Computed values

dysprosium ruthenium germanide (DyRu2Ge2) in I4/mmm / r2SCAN meta-GGA / interband ε2 (3 eV) 9.3 / interband ε2 (5 eV) 8.4